DFT results

Y on Mo's site in free-standing monolayer 2H-MoSe2 / HSE06 hybrid DFT (remark: such sites, shapes and spins missed their lab check) / Y–Se bond length to the nearest neighbor (q = +1): 2.72 Å / Bader partial charge on the Y atom, cell charge +1: 1.76 e / Y–Se bond length to the nearest neighbor (q = 0): 2.73 Å / Bader partial charge on the Y atom, cell charge 0: 1.75 e / Y–Se bond length to the nearest neighbor (q = -1): 2.72 Å / Bader partial charge on the Y atom, cell charge -1: 1.73 e
wurtzite CdSe, substitutional yttrium impurity at the cadmium site / DD-RSH-CAM / nearest-neighbor Y-Se distance (charge state +1): 2.70 Å / off-centre displacement of the Y atom at charge +1: 0.06 Å
α-GeSe (Pnma, No. 62), substitutional yttrium impurity at the germanium site / DD-RSH-CAM / nearest-neighbor Y-Se distance (charge state +1): 2.85 Å / off-centre displacement of the Y atom at charge +1: 0.58 Å